Ni5Al (space group No. 65), Ga dopant on an Al site, 1 in every 6 substituted | HSE06 (remark: doubtful: it includes the strain energy of another functional's geometry) | ΔE_sub: 0.55 eV